Sn3Pb5 (P-43m) by DFT (PBEsol) (remark: without LO-TO splitting) → highest optical phonon frequency at Γ 140 cm⁻¹